Q: What does HSE06 give for Ni on Al's site in alpha-Al2O3 in R-3c (charge -2, spin 1/2, about C1 symmetry)?
A: The integrated spin density summed over all Al sites is 0.00 electrons, the integrated spin density summed over all Ni sites is 0.95 electrons and the integrated spin density summed over all O sites is 0.06 electrons.

Q: What does r2SCAN on HSE06 geometries give for a pair made of Li replacing Al and Be replacing Al (LiAl–BeAl) in wurtzite AlN in P6<sub>3</sub>mc, no. 186 (charge state -1, total spin 1, approximate point group C1)?
A: The integrated spin density summed over all Al sites is 0.00 electrons, the integrated spin density summed over all Be sites is -0.01 electrons, the integrated spin density summed over all Li sites is 0.07 electrons and the integrated spin density summed over all N sites is 1.94 electrons.